r2SCAN gives (111) cleavage through a layer of interstitial H in Si (silicon) (#227) (Γ_H = 7.8 nm⁻² (1 per primitive 2D cell), cell charge q = 0, cleaved between atomic planes spaced by 2.36 Å) (remark: the guests' form in the crystal is probably only metastable; on a k-mesh that may miss the band edges) a calculated band gap at a rigid opening of 2.2 Å of 0.57 eV.